Compound & System & Method & Remark & Result \\
\hline
(111)-oriented bixbyite Y2O3 hydroxylated to 3.1 bridging OH per nm² and then covered with 3.1 adsorbed HCl per nm² & surface unit cell of 1.94 nm² & r2SCAN+rVV10 & a rebuilt layer, which a real surface needn't reach; from a provisional projection & initial-state average ICOHP of the back bonds to O left unbroken, for surface Y that gains 1 added Cl neighbours -3.58 eV; final-state average ICOHP of the unbroken back bonds to O of surface Y atoms having 1 added Cl neighbours -3.23 eV \\
pristine rutile SnO2(110) after adsorption of 3.1 HBr/nm² & surface unit cell of 1.29 nm² & r2SCAN+rVV10 & from a provisional projection; sensitive to the slab's thickness & initial-state average ICOHP of the back bonds to O left unbroken, for surface Sn that gains 1 added Br neighbours -5.00 eV; final-state average ICOHP of the unbroken back bonds to O of surface Sn atoms having 1 added Br neighbours -4.42 eV \\